First-principles data

DFT-r2SCAN run on monoclinic Zn₅O₁₀P₂ (space group #14) finished: magnetic moment = 0.00 μB/atom
VASP (PBEsol with hybrid band edges) run on Ga-doped Si with a doping level of 10^19.8 cm⁻³ and a growth temperature of 900 °C finished: log10 p (cm^-3) = 19.80, EA − EV = 0.0431 eV, thermodynamic supersaturation = 0.155 eV
DFT-r2SCAN run on monoclinic CrBa₂O₅ (space group #12) finished: V/N = 18.1 Å^3/atom
Our DFT code (LDA) run on ⅓ F + ⅓ H + ⅓ OLi on Si(111) at +3% strain finished: ΔE of the grafting reaction = -0.889 eV per site, ionization potential = 3.71 eV
r2SCAN+rVV10 run on Bi2OS2 (space group P4/nmm) finished: V/N = 21.7 Å^3/atom
r2SCAN+U, scaled to measurement run on α-CdSO₄ (space group #31), ion: Mn2+ finished: Eem(Mn²⁺) from r²SCAN+U = 2.24 eV
DFT-r2SCAN run on monoclinic Pd₂Nd₂Ca (space group #12) finished: V/N = 26.7 Å^3/atom
HSE (33% exact exchange) defect energies in mass action run on GaAs grown at 900 °C (anion share 0.7) with Zn at a doping level of 10^20.55 cm⁻³ (remark: in holes, at the solubility limit) finished: base-10 logarithm of the doping limit per cm³ = 20.21